Calculated properties

Task: estimate the HSE06 on r2SCAN geometries result for the O atom (of those within 4 Å) whose 1s level changes most at an O vacancy (charge +2) in low-density amorphous InGaZnO4 (5.53 g/cm³) (remark: such values missed their lab check; a learned potential made the glass; some sites include a lasting rearrangement of the glass).
Answer: size of the quadrupole coupling C_Q of ¹⁷O (mean over 33 sites) 4.35 MHz, size of the quadrupole coupling C_Q of ¹⁷O (lowest of 33 sites) 1.76 MHz, size of the quadrupole coupling C_Q of ¹⁷O (highest of 33 sites) 7.17 MHz, scatter (1σ) of the size of the quadrupole coupling C_Q of ¹⁷O (over 33 sites) 1.59 MHz and size of the quadrupole coupling C_Q of ¹⁷O (mean over the 3 sites where it's bonded to 1 Ga and 3 Zn) 2.47 MHz

Q: What does r2SCAN meta-GGA give for Hg replacing Ge (Hg(Ge)) in rutile germania (most stable configuration of each charge state) (remark: not checked against measurements)?
A: The relaxation volume (charge 0) is 11.8 Å³.

Q: What does r2SCAN+rVV10 give for the reaction Si-N + H2 → Si-H + H-N of one molecule with one Si-N bond in a-SiCN:H with 21 at.% H (modeled as Si46N32C26H28) (at one 1.84 Å bond picked for a low product, with the attacked Si bonded to 1 N and 3 C, and the leaving N to 3 Si at angles of 84° and 132° to the bond, with the molecule beside it, before it reacts) (remark: the glass is a bond-switching model)?
A: The distance from the attacked Si to the leaving N is 1.85 Å, the distance from the attacked Si to the molecule's attacking H is 4.11 Å, the distance from the molecule's attacking H to the transferred H is 0.75 Å and the distance from the leaving N to the transferred H is 3.02 Å.

Q: What does transition-state theory on HSE06-D3(BJ)//r2SCAN+rVV10 give for the etch step (*NH)(*O)SiF2 + HF(g) + H2O(g) → (*O)SiF3···*NH2 + H2O(g) (HF adding across the Si-N back bond, with H2O as the proton's relay; once the site has reacted with 1 HF) on amorphous Si2N2O surface with 1.7 NH2/nm², 3.4 OH/nm² and 3.4 NH/nm² (1.18 nm² cell, at the silicon atom that initially has bonds of 1.58 and 1.60 Å to fluorine, 1.62 Å to oxygen and 1.68 Å to nitrogen) (remark: r2SCAN+rVV10 missed its lab check on barriers; a higher saddle may lie on the way; a lower path may exist; its edge-sharing tetrahedra may be unusually reactive; one patch of a glass that a learned potential made; one site of one small amorphous model; the surface is metastable, as it has a lower form)?
A: The log10 of the rate constant of crossing the barrier in s⁻¹ (from the adsorbed state, 25 °C) is -18.8, the log10 of the rate constant of crossing the barrier in s⁻¹ (from the adsorbed state, 250 °C) is -5.9 and the log10 of the rate constant of crossing the barrier in s⁻¹ (from the adsorbed state, 600 °C) is 0.9.